{"formula": "Ba₂MgAs₂", "sg": "Ibam, no. 72", "xc": "r2SCAN+rVV10 shifted to the HSE06 gap", "long-wavelength refractive index": 2.84, "clamped-ion dielectric permittivity ε(∞)": 8.06, "refractive index at a wavelength of 589 nm": 3.39, "Δn (long-wavelength limit)": 0.134, "Δn(589 nm)": 0.280, "lowest photon energy with direct absorption coefficient α_dir ≥ 1 μm⁻¹ [eV]": 1.31}
{"formula": "Bi₂FeTiO₆", "sg": "Pm, no. 6", "xc": "r2SCAN+U shifted to the HSE06 gap", "long-wavelength refractive index": 2.32, "clamped-ion dielectric permittivity ε(∞)": 5.39, "refractive index at a wavelength of 589 nm": 2.47, "Δn (long-wavelength limit)": 0.074, "Δn(589 nm)": 0.089, "lowest photon energy with direct absorption coefficient α_dir ≥ 1 μm⁻¹ [eV]": 2.18}
{"formula": "CmAsO₄", "sg": "I4₁/a, no. 88", "xc": "r2SCAN shifted to the HSE06 gap", "long-wavelength refractive index": 1.94, "clamped-ion dielectric permittivity ε(∞)": 3.75, "refractive index at a wavelength of 589 nm": 1.96, "Δn (long-wavelength limit)": 0.019, "Δn(589 nm)": 0.020, "reciprocal dispersive power": 50}
{"formula": "C20H24N6NiO4", "sg": "P-1", "xc": "r2SCAN+rVV10 shifted to the HSE06 gap", "long-wavelength refractive index": 1.83, "clamped-ion dielectric permittivity ε(∞)": 3.35, "refractive index at a wavelength of 589 nm": 1.91, "Δn (long-wavelength limit)": 0.261, "Δn(589 nm)": 0.339, "reciprocal dispersive power": 11}